DFT-HSE06 run on oxygen vacancy with incorporated nitrogen near the interface between amorphous Al2O3 and the amorphous InGaZn4O7 beneath it, 0.1 Å into the a-Al2O3 from interface 1 (remark: one site in one model; this method missed its lab check) finished: isotropic 14N hyperfine parameter at the most spin-polarized atom in charge state 0 = 26.0 MHz
DFT-HSE06 run on oxygen vacancy with adjacent nitrogen substitution (2 N for 2 O) close to the interface of amorphous SiO2 on amorphous InGaZnO4 (model 2), 0.5 Å into the a-InGaZnO4 from interface 1 (remark: one site in one model; this method missed its lab check) finished: isotropic 14N hyperfine parameter at the most spin-polarized atom in charge state +1 = 29.1 MHz